{"compound": "SnSi7C8", "space_group": "#8", "method": "optB88-vdW", "remark": "doubtful", "CBM effective mass [m_0]": 0.36}